First-principles data

## low-density non-crystalline InGaZnO4 (mass density 4.75 g/cm³), In atom (bonded to 6 O; 3.96 Å from the defect) at an O vacancy (charge 0; the missing O was bonded to 1 In, 1 Ga and 2 Zn; nearest metals Zn at 2.1 Å, Ga at 2.2 Å, In at 2.3 Å, Zn at 2.4 Å and Zn at 3.0 Å)
DFT-r2SCAN results
remark: such values missed their lab check, which had only other elements; a learned potential made the glass
nuclear quadrupole interaction constant C_Q(¹¹⁵In): 159 MHz
electric field gradient asymmetry parameter: 0.83